| crystal | symmetry | system | theory | remark | result |
|---|---|---|---|---|---|
| ordered Hf₀.₅Zr₀.₅GeO₄ | #82 | N_{O} (site 1 of 2), substituted fraction x = 1/16 | DFT-PBEsol | - | total magnetic moment per cell 1 μ_B |
| Li₆SbBi | #166 | neutral V_{Sb}, biaxial ε_∥ = -0.5% in (0001) ({111} in cubic indices), 32 atoms/cell | PBE+D3 | doubtful: the moment doesn't fit the electron count, so bands are partly filled on this k-mesh | total magnetic moment per cell 0.777 μ_B; largest local magnetic moment (spin contribution) 0.079 μ_B |
| GeCrTe₃ | - | neutral Te_{Cr} in a sheet, calculated in a cell of 30 atoms | DFT-PBEsol | - | total magnetic moment per cell 14 μ_B; largest local magnetic moment (spin contribution) 2.683 μ_B |
| ordered GaSe₀.₇₅S₀.₂₅ | #44 | neutral V_{Ga} (site 1 of 4), calculated in a cell of 32 atoms | PBE+D3(BJ) | doubtful: the moment doesn't fit the electron count, so bands are partly filled on this k-mesh | total magnetic moment per cell 0.611 μ_B; largest local magnetic moment (spin contribution) 0.095 μ_B |
| barium zinc tungstate (Ba₂ZnWO₆) | #225 | neutral W_{Zn}, calculated in a cell of 40 atoms | DFT-PBEsol | - | total magnetic moment per cell 1.998 μ_B |
| ordered Al₀.₇₅In₀.₂₅P | #215 | neutral V_{In}, calculated in a cell of 32 atoms | DFT-PBEsol | doubtful: the moment doesn't fit the electron count, so bands are partly filled on this k-mesh | total magnetic moment per cell 1.889 μ_B; largest local magnetic moment (spin contribution) 0.142 μ_B |
| SnSi2CGe2 | P3m1 | Bi substituting for Sn, 1 in 4 | PBE0 | doubtful | total magnetic moment per cell 0.500 μ_B; largest local magnetic moment (spin contribution) 0.034 μ_B |
| GaZnInO4 | R3m | N substituting for O (next to 1 Ga and 3 In), 1 in 16 | DFT-PBEsol | - | total magnetic moment per cell 1 μ_B; largest local magnetic moment (spin contribution) 0.385 μ_B |
| rhombohedral tetraaluminium tricarbide | #166 | neutral V_{Al} (site 1 of 2), calculated in a cell of 28 atoms | DFT-PBEsol | doubtful: the moment doesn't fit the electron count, so bands are partly filled on this k-mesh | total magnetic moment per cell 0.717 μ_B; largest local magnetic moment (spin contribution) 0.098 μ_B |
| Pb₂AlNbO₆ | #123 | F_{O} (next to 2 Al), 16.7% F doping | rSCAN | doubtful: the moment doesn't fit the electron count, so bands are partly filled on this k-mesh | total magnetic moment per cell 0.624 μ_B; largest local magnetic moment (spin contribution) 0.450 μ_B |
| CdMnSe₂ | #12 | neutral Mn_{Cd}, calculated in a cell of 32 atoms | DFT-PBEsol | - | total magnetic moment per cell 4.999 μ_B; largest local magnetic moment (spin contribution) 4.177 μ_B |
| theta-aluminum(III) oxide | - | F_{O} (site 2 of 3), 5.56% F doping | DFT-PBEsol | - | total magnetic moment per cell 1 μ_B; largest local magnetic moment (spin contribution) 0.091 μ_B |
| ordered Ge₀.₉₃₇₅Si₀.₀₆₂₅ | #156 | neutral V_{Ge} (site 2 of 15), calculated in a cell of 48 atoms | hybrid DFT (HSE06) | doubtful: the moment doesn't fit the electron count, so bands are partly filled on this k-mesh | total magnetic moment per cell 1 μ_B; largest local magnetic moment (spin contribution) 0.145 μ_B |
| KH₂N | #11 | neutral V_{H}, calculated in a cell of 32 atoms | DFT (r2SCAN) | - | total magnetic moment per cell 1 μ_B |
| ordered GaTe₀.₂₅Se₀.₅S₀.₂₅ | #160 | Cl_{S}, substituted fraction x = 1/4 | PBEsol+D3(BJ) | doubtful: the moment doesn't fit the electron count, so bands are partly filled on this k-mesh | total magnetic moment per cell 0.693 μ_B; largest local magnetic moment (spin contribution) 0.051 μ_B |
| TiNbCo₄ | #216 | neutral Co_{Ti}, calculated in a cell of 24 atoms | DFT (r2SCAN) | doubtful | total magnetic moment per cell 22.56 μ_B |
| ScTeCl | - | Si_{Sc} in a sheet, +1% in-plane biaxial strain, 8.33% Si doping | DFT-PBE | - | total magnetic moment per cell 1 μ_B; largest local magnetic moment (spin contribution) 0.207 μ_B |
| ordered Ge₀.₅Si₂.₅N₄ | #6 | neutral V_{N} (site 1 of 8), calculated in a cell of 28 atoms | DFT-PBEsol | - | total magnetic moment per cell 0.957 μ_B; largest local magnetic moment (spin contribution) 0.197 μ_B |
| Ga5P3AsSb | Cm | neutral Ga vacancy (site 5 of 5), 30-atom cell | DFT-PBEsol | doubtful | total magnetic moment per cell 0.146 μ_B; largest local magnetic moment (spin contribution) 0.016 μ_B |
| ordered AlP₀.₂₅As₀.₅Sb₀.₂₅ | #160 | neutral Al_{Sb}, calculated in a cell of 32 atoms | MS2 | doubtful | total magnetic moment per cell 0.218 μ_B; largest local magnetic moment (spin contribution) 0.018 μ_B |
| SnSi₂Ge₃ | #8 | Ta_{Sn}, substituted fraction x = 1/5 | DFT (LDA) | doubtful: the moment doesn't fit the electron count, so bands are partly filled on this k-mesh | total magnetic moment per cell 0.856 μ_B; largest local magnetic moment (spin contribution) 0.424 μ_B |
| stishovite (silicon(IV) oxide) | #136 | F_{O}, 12.5% F doping | DFT (r2SCAN) | - | total magnetic moment per cell 0.969 μ_B; largest local magnetic moment (spin contribution) 0.357 μ_B |
| WSeS | P-6m2 | Sb substituting for S (site 1 of 2), 1 in 12 | DFT-PBE | doubtful | total magnetic moment per cell 0.157 μ_B; largest local magnetic moment (spin contribution) 0.062 μ_B |
| manganous oxide (MnO) | #166 | neutral V_{O}, calculated in a cell of 28 atoms | DFT-PBEsol | - | total magnetic moment per cell 0.000 μ_B; largest local magnetic moment (spin contribution) 3.952 μ_B |